## stishovite (silica), (001) surface plane, film thickness 4.0 Å
DFT-LDA results
surface formation energy: 3.5 J m-2
measured: SiO2 (phase not stated): mean surface energy = 0.3 J/m²

## (110)-oriented thortveitite-type indium germanate surface, film thickness 5.3 Å
GGA-PBE results
surface formation energy: 0.8 J m-2

## CsCNS [Pnma], (100) surface, 4.0 Å film
r²SCAN results
surface formation energy: 0.1 J m-2

## (100)-oriented InAl2PAs2 surface [I-4m2], film thickness 6.1 Å
GGA-PBEsol results
surface formation energy: 0.8 J m-2

## (010)-oriented NbW surface [Cmmm], film thickness 6.7 Å
PET-MAD-S 1.6 (machine-learned potential) results
surface formation energy: 2.9 J m-2

## (111)-oriented beta-lead fluoride surface, film thickness 13.8 Å
PET-MAD-S 1.6 (machine-learned potential) results
surface formation energy: 0.3 J m-2

## CrSb2 (chromium diantimonide) [Pnnm], (010) surface plane, film thickness 13.5 Å
DFT-LDA results
remark: doubtful: it includes the strain energy of another functional's geometry
surface formation energy: 1.2 J m-2

## (0001)-oriented trigonal tellurium surface, film thickness 5.9 Å
PET-OMat-S (machine-learned potential) results
surface formation energy: 0.2 J m-2

## (0001)-oriented dhcp copper surface, film thickness 10.4 Å
MS2 results
remark: doubtful: it includes the strain energy of another functional's geometry
surface formation energy: 1.7 J m-2
measured: Cu (fcc, Fm-3m): mean surface energy = 1.7 J/m²

## (11-20)-oriented Sn3SiGeC3 surface [R3m], film thickness 3.6 Å
GGA-PBE results
surface formation energy: 0.4 J m-2

## Sn4PbS3Te2 [R3m], (11-20) surface, 6.5 Å film
PW91 results
remark: doubtful: it includes the strain energy of another functional's geometry
surface formation energy: 0.4 J m-2

## RuNiGeSi [Pmn21], (010) surface, 16.5 Å film
GGA-PBEsol results
surface formation energy: 2.5 J m-2

## Be2Cr [P63/mmc], (10-10) surface, 3.6 Å film
GGA-PBE results
remark: doubtful
surface formation energy: 3.2 J m-2

## (100)-oriented Ti6CN5 surface [C2/m], film thickness 9.0 Å
GGA-PBE results
surface formation energy: 2.6 J m-2

## (010)-oriented Hf3SiO8 surface [Cmmm], film thickness 9.9 Å
GGA-PBEsol results
surface formation energy: 1.1 J m-2

## (11-20)-oriented Ga4C3 surface [R-3m], film thickness 5.1 Å
GGA-PBEsol results
surface formation energy: 1.6 J m-2

## (11-20)-oriented HfSiC2 surface [R3m], film thickness 8.3 Å
RPBE results
remark: doubtful: it includes the strain energy of another functional's geometry
surface formation energy: 1.2 J m-2

## YPtSb [F-43m], (110) surface, 6.9 Å film
GGA-PBE results
surface formation energy: 1.1 J m-2

## rutile GeO2 [P42/mnm], (110) surface, 9.4 Å film
r²SCAN results
surface formation energy: 1.3 J m-2

## (11-20)-oriented ordered NiS0.5Se0.5 surface [P-6m2], film thickness 5.4 Å
PET-OMat-S (machine-learned potential) results
surface formation energy: 0.4 J m-2

## (11-20)-oriented ordered Mg0.5Cd0.25Zn0.25O surface [P3m1], film thickness 5.0 Å
GGA-PBE results
remark: doubtful: it includes the strain energy of another functional's geometry
surface formation energy: 1.0 J m-2

## (11-20)-oriented ordered Hf0.5Zr0.5N surface [P-6m2], film thickness 7.9 Å
GGA-PBE results
surface formation energy: 2.4 J m-2

## (100)-oriented W3Ge2Si4 surface [C2/m], film thickness 6.0 Å
r2SCAN+SOC results
remark: doubtful: it includes the strain energy of another functional's geometry
surface formation energy: 2.4 J m-2

## SiC (silicon carbide) [P3m1], (11-20) surface plane, film thickness 9.3 Å
GGA-PBE results
remark: doubtful: it includes the strain energy of another functional's geometry
surface formation energy: 2.6 J m-2
measured: SiC (hexagonal, P63mc): mean surface energy = 3 J/m²